{"formula": "(1 0 0) tetragonal SrCo2Ga2 surface", "sg": "I4/mmm", "case": "4.1-Å-thick slab", "xc": "DFT (LDA)", "E_vac − E_F [eV]": 3.58}
{"formula": "(1 1 0) cubic Ti2RuRh surface", "sg": "Fm-3m", "case": "10.8-Å-thick slab", "xc": "vdW-DF3-opt1", "E_vac − E_F [eV]": 4.61}
{"formula": "(0001) rhombohedral Mg6In8Ga surface", "sg": "R-3", "case": "12.2-Å-thick slab", "xc": "DFT (LDA)", "E_vac − E_F [eV]": 4.13}
{"formula": "(0 1 0) orthorhombic ScTa2Ru surface", "sg": "Immm", "case": "9.0-Å-thick slab", "xc": "r²SCAN+SOC", "E_vac − E_F [eV]": 4.43}
{"formula": "(0001) trigonal Nb2W4Mo3 surface", "sg": "P-3m1", "case": "8.2-Å-thick slab", "xc": "DFT-PBEsol", "E_vac − E_F [eV]": 4.17}
{"formula": "(1 0 0) orthorhombic NbSiC2 surface", "sg": "Pmn21", "case": "4.8-Å-thick slab", "xc": "DFT-PBEsol", "E_vac − E_F [eV]": 4.42}
{"formula": "(1 1 0) cubic BaPdGa surface", "sg": "P213", "case": "9.6-Å-thick slab", "xc": "DFT-PBEsol", "E_vac − E_F [eV]": 2.38}
{"formula": "hcp Ag", "sg": "P63/mmc", "case": "(10-11) surface, 6.6 Å film", "xc": "DFT-PBEsol", "E_vac − E_F [eV]": 4.53, "experimental value": "Ag (Fm-3m): work function = 4.3 eV (bulk)"}
{"formula": "(1 0 0) tetragonal Sr2CuO2ClBr surface", "sg": "I4mm", "case": "7.9-Å-thick slab", "xc": "DFT-HSE06", "E_vac − E_F [eV]": 5.46}
{"formula": "(0 1 0) monoclinic Sr2AuCu surface", "sg": "P21/m", "case": "6.7-Å-thick slab", "xc": "DFT-r2SCAN", "E_vac − E_F [eV]": 2.77}
{"formula": "(1 0 0) tetragonal SrPdAl3 surface", "sg": "I4mm", "case": "8.7-Å-thick slab", "xc": "DFT-r2SCAN", "E_vac − E_F [eV]": 3.75}
{"formula": "(11-20) rhombohedral Rh2Co4Pt surface", "sg": "R3m", "case": "6.5-Å-thick slab", "xc": "DFT-PBEsol", "E_vac − E_F [eV]": 4.69}
{"formula": "(1 1 0) cubic MgZrZn2 surface", "sg": "Fm-3m", "case": "20.7-Å-thick slab", "xc": "DFT (LDA)", "E_vac − E_F [eV]": 4.51}
{"formula": "(11-20) hexagonal MoRu4Co surface", "sg": "P-6m2", "case": "4.0-Å-thick slab", "xc": "DFT-PBEsol", "E_vac − E_F [eV]": 4.42}
{"formula": "Rh4Ni3Ge", "sg": "I4/mmm", "case": "(100) surface, 3.8 Å film", "xc": "vdW-DF-C09", "E_vac − E_F [eV]": 4.92}
{"formula": "(1 0 0) tetragonal LaNiRuGe2 surface", "sg": "I-4m2", "case": "10.2-Å-thick slab", "xc": "DFT (LDA)", "E_vac − E_F [eV]": 3.91}
{"formula": "(0 1 0) monoclinic VMoAs4 surface", "sg": "Cm", "case": "6.5-Å-thick slab", "xc": "DFT (LDA)", "E_vac − E_F [eV]": 4.84}
{"formula": "(1 0 1) tetragonal V4MoIr5 surface", "sg": "P4/mmm", "case": "10.8-Å-thick slab", "xc": "DFT-HSE06", "E_vac − E_F [eV]": 4.40}
{"formula": "RuCuO4", "case": "film with its surfaces parallel to the (010) planes, ~9 Å thick ({100} of the parent tetragonal lattice), outermost O replaced by S", "xc": "DFT-r2SCAN", "E_vac − E_F [eV]": 6.16}
{"formula": "(0 0 1) tetragonal PtAu4Ag4 surface", "sg": "I4/mmm", "case": "4.1-Å-thick slab", "xc": "HSEsol", "remark": "doubtful", "E_vac − E_F [eV]": 4.94}
{"formula": "(11-20) trigonal BaInGe surface", "sg": "P3m1", "case": "4.6-Å-thick slab", "xc": "mBEEF", "E_vac − E_F [eV]": 3.29}
{"formula": "ZrWSi", "case": "film with its surfaces parallel to the (001) planes, about 8 Å thick, orientation given in the ordered crystal's axes, with tantalum in place of the outermost zirconium", "xc": "DFT-PBEsol", "E_vac − E_F [eV]": 4.76}
{"formula": "ZrPd2Si2", "sg": "Cmc21", "case": "(010) surface, 22.4 Å film", "xc": "GAM", "E_vac − E_F [eV]": 4.21}
{"formula": "(1 1 0) monoclinic La2Ni surface", "sg": "C2/m", "case": "3.5-Å-thick slab", "xc": "DFT-HSE06", "E_vac − E_F [eV]": 2.49}
{"formula": "(10-10) hexagonal Mg3Ir2PdIn3 surface", "sg": "P-62m", "case": "13.3-Å-thick slab", "xc": "r²SCAN+SOC", "E_vac − E_F [eV]": 4.14}
{"formula": "HfZr2STe5", "sg": "Cm", "case": "sheet, 2 layers", "xc": "HSE03", "E_vac − E_F [eV]": 4.94}
{"formula": "(1 0 0) monoclinic RuCo2Ni3Al6 surface", "sg": "P2/m", "case": "12.1-Å-thick slab", "xc": "BLYP", "E_vac − E_F [eV]": 4.21}
{"formula": "(0 1 0) monoclinic La6C2N surface", "sg": "C2/m", "case": "3.6-Å-thick slab", "xc": "vdW-DF-C09", "E_vac − E_F [eV]": 1.08}
{"formula": "Ca3PtAl3Sn2", "case": "(10-10) film, about 12 Å thick (on the ordered crystal's own axes), with Mg for the outermost Ca", "xc": "DFT-PBEsol", "E_vac − E_F [eV]": 4.20}
{"formula": "(0 1 0) orthorhombic TiCoNi2Al2 surface", "sg": "Cmmm", "case": "6.2-Å-thick slab", "xc": "DFT-r2SCAN", "E_vac − E_F [eV]": 5.03}
{"formula": "(10-10) hexagonal Ca3PtGa3Sn2 surface", "sg": "P-62m", "case": "12.5-Å-thick slab", "xc": "DFT-HSE06", "remark": "doubtful", "E_vac − E_F [eV]": 3.35}
{"formula": "(1 1 0) CsCl-type CaPd surface", "sg": "Pm-3m", "case": "7.4-Å-thick slab", "xc": "DFT-HSE06", "E_vac − E_F [eV]": 3.19}